{"compound": "zinc-blende GeSi", "space_group": "F-43m", "system": "Cr on Ge's site, ordered model, charge -1, 3 unpaired electrons", "method": "GGA-PBEsol", "remark": "rough, as its electronic state depends on the k-points", "on-site force constant of Cr (softest direction) [eV/Å²]": 10.4, "on-site force constant of Cr (intermediate direction) [eV/Å²]": 10.4, "on-site force constant of Cr (stiffest direction) [eV/Å²]": 12.9}
{"compound": "corundum-type gallium sesquioxide", "system": "Cr substituting for Ga (Cr_Ga), charge state 0, 3 unpaired spins", "method": "GGA-PBEsol", "on-site force constant of Cr (softest direction) [eV/Å²]": 21.7, "on-site force constant of Cr (intermediate direction) [eV/Å²]": 23.8, "on-site force constant of Cr (stiffest direction) [eV/Å²]": 23.8}
{"compound": "cubic aluminum monophosphide", "system": "Cr substituting for Al (Cr_Al), q = +1, 2 unpaired spins", "method": "r²SCAN", "on-site force constant of Cr (in any direction) [eV/Å²]": 13.1}